- Ga5AlPBi5 in P3m1, trigonal: PBEsol lowest optical phonon at the zone centre (negative if imaginary) 20.66 cm⁻¹
- Sr2Se3 in I41md, tetragonal: PBEsol lowest optical phonon at the zone centre (negative if imaginary) 18.17 cm⁻¹
- gallium monoselenide in C2/m, monoclinic: r2SCAN+D3(BJ) lowest optical phonon at the zone centre (negative if imaginary) 52.35 cm⁻¹
- SbAlF6 in R-3: WC lowest optical phonon at the zone centre (negative if imaginary) 137.3 cm⁻¹
- barium hexafluorostannate in R-3m, rhombohedral, +2% uniaxial strain along [11-20], other dimensions held: r2SCAN lowest optical phonon at the zone centre (negative if imaginary) -41.30 cm⁻¹, mean electronic relative permittivity 2.259, long-wavelength refractive index (mean over directions) 1.503
- In4N2PAs in I-4, tetragonal, +1.5% biaxial strain in the (001) plane: PET-OMAD-S (machine-learned potential) lowest optical phonon at the zone centre (negative if imaginary) 71.44 cm⁻¹
- GaAl2Sb3 in C222, orthorhombic: r2SCAN lowest optical phonon at the zone centre (negative if imaginary) 61.90 cm⁻¹, mean lattice thermal conductivity at 300 K 37.65 W/(m K), mean lattice thermal conductivity at 300 K with a single isotope of each element 38.38 W/(m K)
- BeAg2PbSe4 in I-4, tetragonal: PBEsol lowest optical phonon at the zone centre (negative if imaginary) 29.30 cm⁻¹